Computed values

formula & theory & calculated band gap once filled with Mg [eV] \\
\hline
1T-titanium diselenide & r²SCAN+rVV10 & 0.23 \\